Calculated properties

1. ScBiS3 in P21/m, no. 11: HSE theoretical minimum direct band gap 2.18 eV
2. alpha-GeTe: r2SCAN+rVV10 theoretical minimum direct band gap 0.72 eV
3. NbTlI6 in R3, no. 146: r2SCAN+rVV10 theoretical minimum direct band gap 0.86 eV
4. Bi2Pb2O7 in Ima2, no. 46: HSE theoretical minimum direct band gap 1.72 eV
5. TiBr2 in P63/mmc, no. 194: HSE theoretical minimum direct band gap 1.18 eV
6. NbTaNa2O4 in P-6m2, no. 187: HSE theoretical minimum direct band gap 2.18 eV, theoretical energy gap including spin-orbit interaction 2.02 eV
7. InAuZn2Te4 in Pmn21, no. 31: HSE theoretical minimum direct band gap 1.05 eV
8. LiZnGaO3 in Cmc21: HSE theoretical minimum direct band gap 2.81 eV, theoretical density 4.68 g/cm^3, decomposition energy (negative if stable) 41 meV/atom
9. FeCuTeSe in Pmm2, no. 25: HSE theoretical minimum direct band gap 0.98 eV
10. Co3AlO6 in R3: HSE theoretical minimum direct band gap 3.94 eV
11. AlCuGe2P4 in I-42m, no. 121: HSE06+D3 theoretical minimum direct band gap 1.16 eV, theoretical energy gap including spin-orbit interaction 0.94 eV, theoretical density 3.97 g/cm^3, decomposition energy (negative if stable) 11 meV/atom
12. HfCdN2 in R-3m, no. 166: r2SCANh theoretical minimum direct band gap 3.30 eV, theoretical density 10.50 g/cm^3, decomposition energy (negative if stable) 140 meV/atom